Calculated properties

[r2SCAN meta-GGA] GaInMg3O6 (R3m, #160) (remark: without LO-TO splitting): highest phonon wavenumber at q = 0 (without LO–TO splitting) = 699 1/cm
[DFT (PBEsol)] CoLaH6 (R-3m, #166) (remark: without LO-TO splitting): highest phonon wavenumber at q = 0 (without LO–TO splitting) = 1925 1/cm
[HSE06 hybrid DFT] TaNa3Se3S (Cm, #8) (remark: without LO-TO splitting): highest phonon wavenumber at q = 0 (without LO–TO splitting) = 415 1/cm
[DFT (PBEsol)] Mg2CaK2Te4 (C2/m, #12) (remark: without LO-TO splitting): highest phonon wavenumber at q = 0 (without LO–TO splitting) = 295 1/cm